Simulation summary

ωB97X-D3(BJ) predicts that gaseous TaCl4(OSiH3)⁻ (doublet, anion of: tetrachloro(siloxo)tantalum) has a largest Cl-Ta-O angle of 122 degrees.

ωB97X-D3(BJ) gives gaseous TaCl4(OtBu)⁻ (doublet, anion of: (tert-butoxo)tetrachlorotantalum) a largest Cl-Ta-O angle of 119 degrees.